ZnErRbS<sub>3</sub> (space group #63) was studied in r2SCAN+rVV10, where its mean Bader charge (Rb) equals 0.83 e, its mean Bader charge (Er) equals 1.97 e, its mean Bader charge (Zn) equals 0.85 e and its mean Bader charge (S) equals -1.22 e.

Within r2SCAN, FeRbIO<sub>6</sub> (space group #149) is found to have a formation energy of -1.00 eV per atom.

Y2Pt2Ga (space group C2/c) was studied in r2SCAN, where its colour CIELAB (L*) equals 78, its colour CIELAB (a*) equals 2, its colour CIELAB (b*) equals 10 and its colour CIELAB (C*) equals 10.

Within r2SCAN+U+rVV10, C4H20Cl4CoN2O4 (space group P-1) is found to have a formation energy of -0.67 eV per atom.

GaIn<sub>2</sub>Rh<sub>2</sub> (space group #71) was studied in r2SCAN, where its electrons per atom (filled shells, Ga 4s) equals 1.1, its band centre from the Fermi level (filled shells, Ga 4s) equals -6.86 eV, its electrons per atom (filled shells, Ga 4p) equals 1.9 and its band centre from the Fermi level (filled shells, Ga 4p) equals -4.32 eV.

Cd<sub>2</sub>MgYb (space group #225) was studied in r2SCAN, where its formation energy equals -0.31 eV per atom.

Within r2SCAN+rVV10, Tl3S5 (space group P-1) is found to have a calculated band gap of 0.71 eV.

Within r2SCAN, Ba2P6O17 (space group P21/c) is found to have a formation energy of -2.54 eV per atom.

Within r2SCAN, PtCo<sub>3</sub> (space group #139) is found to have a nearest neighbours (Co–Co) of 2.57 Å and a nearest neighbours (Co–Pt) of 2.57 Å.

Within GW (G0W0@r2SCAN), MoMg<sub>3</sub>N<sub>4</sub> (space group #12) is found to have a calculated band gap of 3.14 eV.

C<sub>9</sub>H<sub>13</sub>N<sub>3</sub>O (space group #2) was studied in r2SCAN+rVV10, where its electron mass (at 8° from a) equals 1.5 m_e and its electron mass (at 8° from the normal to the ac plane) equals 2.1 m_e.

NpCsGeI<sub>6</sub> (space group #5) was studied in r2SCAN+rVV10, where its distance to the next valence band of its spin equals 0.04 eV and its distance to the valence top of the other spin equals 0.80 eV.